Within r2SCAN, cubic C6 Cd1 Cs2 Fe1 N6 (Fm-3m) is found to have a valence-band separation Ev1 − Ev2 of 0.00 eV.
trigonal Ba1 Nb2 O6 (P-31m) was studied in r2SCAN, where its valence-band separation Ev1 − Ev2 equals 0.32 eV.
cubic Cs2 F6 Tl1 Y1 (Fm-3m) was studied in r2SCAN, where its valence-band separation Ev1 − Ev2 equals 2.18 eV.
monoclinic Br1 H6 N2 Rb1 (C2/c) was studied in r²SCAN+rVV10, where its valence-band separation Ev1 − Ev2 equals 0.16 eV.
orthorhombic Br1 I2 Na3 (Immm) was studied in r²SCAN+rVV10, where its valence-band separation Ev1 − Ev2 equals 0.14 eV.
monoclinic C7H3BrFNO3 (P21) was studied in r²SCAN+rVV10, where its valence-band separation Ev1 − Ev2 equals 0.12 eV.
Within r2SCAN, Ag8Te3Se (P1) is found to have a valence-band separation Ev1 − Ev2 of 0.14 eV.
Within r2SCAN, tetragonal Cu2 Ra1 S2 (I4/mmm) is found to have a valence-band separation Ev1 − Ev2 of 0.00 eV.
Within r2SCAN, BeCN2 (I-42d) is found to have a valence-band separation Ev1 − Ev2 of 0.02 eV.
monoclinic C3H5KO4 (P21/c) was studied in r²SCAN+rVV10, where its valence-band separation Ev1 − Ev2 equals 0.00 eV.
Within r2SCAN, monoclinic Bi1 K1 Na4 O5 (C2/m) is found to have a valence-band separation Ev1 − Ev2 of 0.08 eV.
cubic H8 N2 S1 (Fm-3m) was studied in r²SCAN+rVV10, where its valence-band separation Ev1 − Ev2 equals 0.00 eV.
Within r²SCAN+rVV10, triclinic C13H10BrClN2PdS (P-1) is found to have a valence-band separation Ev1 − Ev2 of 0.07 eV.
Within r²SCAN+rVV10, triclinic C8H10Br3NO8Pb (P-1) is found to have a valence-band separation Ev1 − Ev2 of 0.18 eV.
Within r²SCAN+rVV10, RaAl2Se4 (I422) is found to have a valence-band separation Ev1 − Ev2 of 0.00 eV.
rhombohedral Bi1 Na1 O6 Y2 (R3) was studied in r2SCAN, where its valence-band separation Ev1 − Ev2 equals 0.01 eV.
orthorhombic Sm2TiO5 was studied in r2SCAN, where its valence-band separation Ev1 − Ev2 equals 0.00 eV.
tetragonal In1 K2 Te4 Tl1 (I-42m) was studied in r²SCAN+rVV10, where its valence-band separation Ev1 − Ev2 equals 0.09 eV.
TeO2 (Pmc21) was studied in r²SCAN+rVV10, where its valence-band separation Ev1 − Ev2 equals 0.24 eV.
rhombohedral Br1 Cl4 I3 K8 (R-3m) was studied in r²SCAN+rVV10, where its valence-band separation Ev1 − Ev2 equals 0.00 eV.
RbNaCN2 (P2/c) was studied in r2SCAN, where its valence-band separation Ev1 − Ev2 equals 0.03 eV.
orthorhombic Sn3 Sr1 Te4 (Cmmm) was studied in r²SCAN+rVV10, where its valence-band separation Ev1 − Ev2 equals 1.44 eV.
orthorhombic Ga1 Nd3 O6 (Cmc21) was studied in r2SCAN, where its valence-band separation Ev1 − Ev2 equals 0.11 eV.
LiVCoGa (F-43m) was studied in r2SCAN, where its valence-band separation Ev1 − Ev2 equals 1.22 eV.